[G0W0@ωB97X-D3(BJ)//ωB97X-D3(BJ)] gaseous RhBr3, name: rhodium tribromide (remark: not checked against measurements; a ground state's spin is unsure): binding energy of the occupied level numbered 7 from the HOMO, degenerate sets counted once = 12.9 eV, binding energy of the occupied level numbered 8 from the HOMO, degenerate sets counted once = 13.1 eV, binding energy of the occupied level numbered 9 from the HOMO, degenerate sets counted once = 24.0 eV, binding energy of the occupied level numbered 10 from the HOMO, degenerate sets counted once = 24.3 eV
[rev-vdW-DF2//r2SCAN+rVV10] OH-terminated α-cristobalite SiO2(101) with 4.9 OH nm⁻² as single silanols, reaction Y-O-H* + AlMe3 → Y-O-AlMe2* + CH4 (next cycle's ligand exchange; following O-H* + YCp3 → O-Y(C5H5)2* + CpH and then O-Y(C5H5)2* + H2O → O-Y(C5H5)(OH)* + CpH and then O-Y(C5H5)(OH)* + H2O → O-Y(OH)2* + CpH; the grafted Y is bonded to three O and one OH of the surface), simulation cell of area 1.63 nm² (remark: r2SCAN+rVV10 missed its lab check on barriers; a surface group had already gained or lost an atom, unlike in the equation; the starting fragment isn't quite the equation's): E_a (from the adsorbed state) = 1.08 eV, transition-state energy relative to the separated reactants = -0.75 eV, reverse barrier from the adsorbed products = 1.64 eV
[HSE06 on r2SCAN geometries] amorphous Ga-Zn oxide (Ga:Zn = 2:1), Ga atom (bonded to 4 O; 3.81 Å from the defect) at an O vacancy holding one H (charge +1; as H on metal; the missing O was bonded to 2 Ga and 1 Zn; nearest metals Ga at 2.1 Å, Zn at 2.4 Å, Ga at 2.5 Å, Ga at 2.6 Å and Zn at 3.2 Å) (remark: such values missed their lab check; a learned potential made the glass): ⁷¹Ga quadrupole coupling constant (C_Q) = 29.4 MHz
[r2SCAN+rVV10//rev-vdW-DF2] reaction Pt(CH3)2(CO)2* → Pt(CH3)2(CO)* + CO* on Si-terminated PtSi(011) (axes b < a < c) precovered with 15.8 Si per nm², A = 1.58 nm² (remark: the same calculation in rev-vdW-DF2 missed its lab check on clean surfaces' barriers; the surface itself rearranges; the search may have missed a lower arrangement of the layer): activation energy from the adsorbed reactant = 0.51 eV, apparent activation barrier, referenced to the gas-phase reactant = -0.65 eV, difference in gas-referenced transition-state energy between the covered and clean surfaces (covered − clean) = 0.58 eV
[HISS] Sn_Si defect near the polar-face SiO2/4H-SiC interface, 1.2 Å into the amorphous SiO2 from interface 2, the C face, (000-1), of 4H-SiC against SiO2, at a site bonded to 1 C + 3 O (remark: one site in one model; includes a wider rearrangement of the stack; its depth differs with its charge; the same calculation in HSE06 missed its lab check): position of the 0/-1 charge transition level relative to the valence-band maximum of 4H-SiC = 2.80 eV, position of the -1/-2 charge transition level relative to the valence-band maximum of 4H-SiC = 3.28 eV
[G0W0@ωB97X-D3(BJ)//ωB97X-D3(BJ)] gaseous Ta(SH)3, name: tris(sulfanyl)tantalum (remark: not checked against measurements; a ground state's spin is unsure): binding energy of the occupied level numbered 1 from the HOMO, degenerate sets counted once = 7.5 eV, binding energy of the occupied level numbered 2 from the HOMO, degenerate sets counted once = 9.9 eV, binding energy of the occupied level numbered 3 from the HOMO, degenerate sets counted once = 10.7 eV, binding energy of the occupied level numbered 4 from the HOMO, degenerate sets counted once = 11.7 eV, binding energy of the occupied level numbered 5 from the HOMO, degenerate sets counted once = 12.3 eV, binding energy of the occupied level numbered 6 from the HOMO, degenerate sets counted once = 14.5 eV
[DD-PBE0 on HSE06 geometries] disilicon dinitride oxide (Si2N2O) (#36), point defect Ni_Si, charge +1, spin 5/2, about C1 symmetry, nucleus: Ni with 1 O at 1.75 Å and 3 N at 1.85 to 1.89 Å, part of the defect and with the most spin (remark: not checked against measurements; the sign means little, as η is near 1): eQV_zz/h for ⁶¹Ni = -15.8 MHz
[r2SCAN-D4/SMD//B3LYP-D4] reaction Si(OH)2F-OSiH3 + HF + H3PO4 (aq, Si-O cleavage, SiO2 cluster model), associative route in 1 M pre-associated etchant with 3 extra explicit solvent waters (remark: this method missed its lab check): product-complex free energy at 25 °C, referenced to the free reactants = 11.6 kJ/mol
[RPBE//r2SCAN+rVV10] (01-12) GaF3 at the fivefold site, ligand transfer F* + SiHCl(CH3)2 → H* + SiFCl(CH3)2, which hands H to a top Ga atom (originally bonded to 5 F), cell area 2.01 nm² (remark: r2SCAN+rVV10 missed its lab check on barriers; a lower path may exist): intrinsic activation energy (relative to the adsorbed reactant) = 1.42 eV, transition-state energy relative to the separated reactants = 1.30 eV, reverse barrier from the adsorbed products = 0.80 eV
[r2SCAN] gallium antimonide (GaSb), Si_Sb-V_Sb pair, charge +2, atom: Ga with 1 Si at 2.39 Å and 2 Sb at 2.64 Å, 2.4 Å from the defect: ground-state Bader charge of Ga = 0.24 e, change in Ga Bader charge relative to the perfect crystal = -0.07 e
[HSE06] monoclinic P21/c phase of Hf0.5Zr0.5O2 with 3.12 cat.% Ca, a compensating O-vacancy site fraction of 1.56% and an uncompensated one of 1.56%, fully relaxed, single Zr16Hf15CaO62 SQS (remark: not checked against measurements): calculated electronic band gap (counting any defect levels) = 2.5 eV
[r2SCAN] cubic SrTiO3 (Pm-3m) with H on 4.17% of the O sites (2.1×10²¹ cm⁻³), periodic array of neutral dopants, at the undoped r2SCAN lattice, no spin-orbit coupling (remark: the same calculation in HSE06 missed its lab check): Fermi level with the valence band maximum set to zero = 2.744 eV, electron optical effective mass = 0.974 m0, unscreened Drude plasma energy = 1.72 eV
[a mean-field microkinetic model on RPBE//rev-vdW-DF2 (worse than guessing on published processes)] thermal ALD of ZrAl3 on Al-terminated D023-ZrAl3(110) from ZrCpCl3, then Al(C2H5)3, doses: 10 Pa for 2 s then 100 Pa for 10 s, with 5 s purges (remark: this model missed its lab check; the model has no sink for the precursor's carbon, so any that stays limits growth; no growth of ZrAl3, with solid C favoured; that may be false, as this functional puts deposition too far uphill; the co-reactant alone keeps depositing its own metal; not yet steady): net Al deposition per ALD cycle at 300 °C = 0.027 atoms/nm², net Zr deposition per ALD cycle at 300 °C = 0.00 atoms/nm², net Al deposition per ALD cycle at 400 °C = 0.94 atoms/nm², net Zr deposition per ALD cycle at 400 °C = 0.00 atoms/nm²
[RPBE//rev-vdW-DF2] SiH2I2 on F-covered, Si-terminated TiSi2(111) (C54 phase, F coverage 15.4 nm⁻²), A = 1.36 nm² (remark: the same calculation in rev-vdW-DF2 missed its lab check on clean surfaces; the surface itself rearranges; the layer rearranges into a lower form than its reference; the layer has a lower arrangement that the search missed; may include a further rebuilding of the surface): adsorption energy E_ads (negative = bound) = 0.23 eV
[HSE06] interstitial hydrogen near the GeO2/Ge(111) heterointerface, within amorphous GeO2, 1.2 Å off interface 1, attached to 1 O in charge state q = +1, to 1 O in charge state q = -1 (remark: one site in one model; the H stays a proton, with its electrons on the stack's own atoms; this method missed its lab check): defect level (+1/-1) above E_V of germanium = 0.55 eV, thermodynamic transition level (+1/-1), energy below the conduction band minimum of Ge = 0.11 eV, +1/-1 trap level above the valence band edge of amorphous GeO2 = 3.89 eV, (+1/-1) charge transition level below the CBM of amorphous GeO2 = 1.30 eV
[HSE06-D3(BJ) on r2SCAN+rVV10 geometries] one N2 molecule on free-standing graphene with a divacancy (remark: r2SCAN+rVV10 missed its lab check on the few such cases measured; bonds of the sheet break open; one such state, which may not be the lowest): energy relative to the free gas when chemisorbed = -5.47 eV